According to PET-OMat-S (machine-learned potential), dizirconium carbide (P-3m1, #164) has an elastic constant C44 of 19.84 GPa and a Poisson's ratio (Voigt–Reuss–Hill average) of 0.329.
At the MACE-MPA-0 (machine-learned potential) level, ZrNi6Ge6 (P6/mmm) shows an elastic constant C44 of 57.58 GPa, a Poisson's ratio (Voigt–Reuss–Hill average) of 0.298, an aggregate compressional wave velocity VP of 5.442 km s⁻¹, a transverse acoustic velocity vT in polycrystalline form of 2.919 km s⁻¹ and a Debye temperature from elastic constants of 405.1 K.
According to MACE-MPA-0 (machine-learned potential), Y2TiAg6 (P6/mmm) has an elastic constant C44 of 24.28 GPa, a Poisson's ratio (Voigt–Reuss–Hill average) of 0.329, an aggregate compressional wave velocity VP of 3.805 km s⁻¹, a transverse acoustic velocity vT in polycrystalline form of 1.921 km s⁻¹ and a Debye temperature from elastic constants of 232.4 K.
At the PET-OMat-S (machine-learned potential) level, Zn2Cd3S3Se2 (R3m, #160) shows an elastic constant C44 of 17.56 GPa, a Poisson's ratio (Voigt–Reuss–Hill average) of 0.331, an aggregate compressional wave velocity VP of 4.060 km s⁻¹, a transverse acoustic velocity vT in polycrystalline form of 2.039 km s⁻¹ and a Debye temperature from elastic constants of 232.5 K.
At the r²SCAN level, HfAgZn2 (Fm-3m, #225) (at the lattice parameters of LaAgZn2) shows an elastic constant C44 of 16.74 GPa, a Poisson's ratio (Voigt–Reuss–Hill average) of 0.321, an aggregate compressional wave velocity VP of 2.246 km s⁻¹, a transverse acoustic velocity vT in polycrystalline form of 1.153 km s⁻¹ and a Debye temperature from elastic constants of 140.0 K.
According to PET-OMat-S (machine-learned potential), Fe8Hg (I4/mmm, #139) has an elastic constant C44 of 88.10 GPa, a Poisson's ratio (Voigt–Reuss–Hill average) of 0.315, an aggregate compressional wave velocity VP of 4.702 km s⁻¹, a transverse acoustic velocity vT in polycrystalline form of 2.442 km s⁻¹ and a Debye temperature from elastic constants of 348.6 K.
At the PET-OMAD-S (machine-learned potential) level, RbRhS2 (R3m, #160) shows an elastic constant C44 of 31.66 GPa, a Poisson's ratio (Voigt–Reuss–Hill average) of 0.285, an aggregate compressional wave velocity VP of 4.784 km s⁻¹, a transverse acoustic velocity vT in polycrystalline form of 2.625 km s⁻¹ and a Debye temperature from elastic constants of 318.2 K.
According to SevenNet-l3i5 (machine-learned potential), TaFeNi2 (P4/mmm, #123) has an elastic constant C44 of 74.96 GPa, a Poisson's ratio (Voigt–Reuss–Hill average) of 0.390, an aggregate compressional wave velocity VP of 5.202 km s⁻¹, a transverse acoustic velocity vT in polycrystalline form of 2.213 km s⁻¹ and a Debye temperature from elastic constants of 320.6 K.